PBEsol gives a neutral Ni antisite on the Co site (NiCo) in CoNi<sub>3</sub> (P-6m2, No. 187) (36-atom cell, Ni-rich) a formation energy of 0.12 eV.
r2SCAN+rVV10 gives a neutral Mo antisite on the Te site (MoTe) (site 1 of 4) in TiMo<sub>3</sub>Te<sub>8</sub> (Cm, No. 8) (24-atom cell, from the pure elements) a formation energy of 3.73 eV.